First-principles data

## Pb2SSe in P4mm, (110) surface, 12.3 Å film
GGA-PBE results
avg. NN distance r$_{NN}$: 2.804 Å
film thickness measured between the outermost atomic centers: 9.165 Å
separation of the closest pair of atoms: 2.726 Å

## TiSiO4 in Pmn21, (100) surface, 7.1 Å film
GGA-PBE results
avg. NN distance r$_{NN}$: 1.740 Å
film thickness measured between the outermost atomic centers: 6.239 Å
separation of the closest pair of atoms: 1.642 Å

## titanium niobium silicide (TiNbSi$_4$) in F222, (110) slab, 8.3 Å film
GGA-PBEsol results
surface formation energy: 2.66 J/m2

## ordered Sn$_{0.1}$Ge$_{0.2}$Si$_{0.7}$ in Cm, neutral interstitial F atom, 30-atom cell
GGA-PBE results
maximum change in position of a host atom: 0.074 Å